First-principles data

According to r2SCAN+rVV10, a freestanding ZrO$_{2}$ membrane with (100) faces and 6 cation layers, derived from the polar oIII polymorph (Pca2_1) (polar axis c, 1×2 cell, bare, doped with 1 Al for Zr and 1 interstitial H per 51 Å² cell, dopants in the middle layers) (remark: not checked against measurements; the doped film is only metastable) has an energy to incorporate Al from α-Al₂O₃ and H$_{2}$O while expelling monoclinic ZrO$_{2}$ of 0.535 eV per Al and a magnitude of the change in the vacuum-level step ΔE$_{vac}$ due to doping of 0.07 eV.

At the PBEsol on r2SCAN+rVV10 geometries level, a free-standing (101) film of 6 cation layers cut from tetragonal (P42/nmc) HfO2 (indexed on a 3.6 × 3.6 × 5.2 Å cell, 1×2 cell, bare, doped with 2 Al for Hf and 1 O vacancy per 89 Å² cell, dopants in the second cation layer) (remark: not checked against measurements; the doped film is only metastable) shows a dissolution energy of α-Al₂O₃ in the host, with monoclinic HfO$_{2}$ expelled of 0.263 eV per Al and a change in vacuum-level offset upon doping (face nearer the dopants minus far face) of -0.74 eV.